Computed values

HSE06 on r2SCAN+rVV10 geometries run on sphalerite-type ZnS with Cd occupying 25% of the cation sublattice, stress-free, one quasi-random Zn36Cd12S48 cell (remark: this method missed its lab check) finished: calculated band-gap energy (counting any defect levels) = 2.98 eV
RPBE on r2SCAN geometries run on hexagonal dipalladium silicide (P-62m), vacancy-mediated migration of Bi, on Pd's site, paired with a vacancy of Pd (remark: not checked against measurements; activation energies built on it missed their lab check) finished: Em in the (001) plane = 1.18 eV, upper limit on the migration energy for diffusion in all three dimensions = 2.26 eV, peak energy of the highest impurity–vacancy exchange step, measured from the most strongly bound impurity–vacancy pair = 1.15 eV
DD-r2SCAN run on baddeleyite-type hafnium dioxide, H(i)–V(O) complex, on the O site with 4 Hf neighbours at a mean 2.20 Å, net spin 0 μB at charge -1 and 1 μB at charge -2 (remark: such values missed their lab check) finished: vertical defect-to-conduction-band transition energy, initial charge -2 = 1.48 eV
HSE06 on r2SCAN geometries run on hexagonal carborundum (P63mc), interstitial B atom at the Si-type core of the Frank partial of vacancy character, 4H polytype, Burgers vector 1/4[0001], line along ⟨11-20⟩, fault plane (0001), lowest core structure found, one defect per 12.3 Å of line (remark: not checked against measurements) finished: (+2/+1) transition level above the bulk valence band maximum for the defect in bulk material = 1.48 eV, (+1/-1) transition level above the bulk valence band maximum for the defect in bulk material = 2.61 eV
PBEsol run on Mo (Im-3m), solute Pt on the (110) surface, unreconstructed, with the step along [1-11], on the vicinal (5 4 -1) surface with terraces 11.5 Å wide, one Pt per 8.1 Å of step, with Pt attached to the step as an adatom finished: z − z(unrelaxed step edge) = -0.25 Å, lateral distance from the unrelaxed step edge (positive towards the lower terrace) = 2.37 Å, shortest Pt-Mo interatomic distance = 2.52 Å
HSE06 ΔSCF on r2SCAN+rVV10 geometries run on hydroxylated anatase TiO2(001) at a terminal OH coverage of 4.7 nm⁻², surface O atom (bonded to 2 Ti, and to Ti of the adsorbate; 1.1 Å below the adsorbate-free surface's top heavy atom) beside the adsorbed product of the step O-TiCl3* + H2O → O-TiCl2(OH)* + HCl (earlier: TiCl4 binds at O-H and loses Cl as HCl), coverage 0.78 per nm² (remark: its lab check passed, but had no case like this; the real surface's full reconstruction is left out; the product may have lower forms) finished: O 1s core ionization energy (relative to the vacuum level of the surface with no adsorbate, calibrated using one experimental peak) = 536.05 eV, O 1s chemical shift referenced to the substrate's own O 1s line = 0.29 eV
rev-vdW-DF2 on r2SCAN+rVV10 geometries run on vitreous HfAl2O5, one Kr atom, at one cell's lowest site, centred 2.19 Å from the nearest atom of the undisturbed glass, closest contact Kr to O 2.75 Å (remark: not checked against measurements; a learned potential made the glass) finished: solution energy E_sol (gas-phase reference, negative = bound) = 1.77 eV
ωB97M-V//r2SCAN+rVV10 run on MgCl2 (10-14), ligand transfer Cl* + Zn(C2H5)2 → C2H5* + ZnCl(C2H5), which hands C2H5 to a top Mg atom (originally bonded to 5 Cl), 1.56 nm² cell (remark: not checked against measurements; the product has a lower form) finished: reaction energy from the separated reactants to the separated products = 1.41 eV, E_des(product) = 0.93 eV